Simulation summary

With r²SCAN, we obtain for Hf2C (P-3m1) a volume of 16 Å3/atom.